Task: estimate the r2SCAN result for a P substitutional on Ge in GeSi$_{6}$C (R3m) (1 in 4).
Answer: average DOS within approximately ±0.4 eV of the Fermi level 0.114 states/eV per atom

Q: What does rev-vdW-DF2 give for a neutral missing S atom (site 2 of 6) in HfSn$_{3}$S$_{6}$Se$_{2}$ (P3m1) (36-atom cell, from the pure elements)?
A: The formation energy E$_{f}$ is 1.45 eV.

Task: estimate the vdW-DF3-opt2 result for the (0001) surface of Hf6In2N (P-3m1) (5.1 Å film) (remark: doubtful: it includes the strain energy of another functional's geometry).
Answer: surface energy σ 1.88 J/m2

Q: What does r2SCAN give for a Ga substitutional on Al (next to 4 Al and 8 Pt) in Pt$_{4}$CuAl$_{3}$ (C2/m) (1 in 12)?
A: The average DOS within approximately ±0.4 eV of the Fermi level is 0.224 states/eV per atom.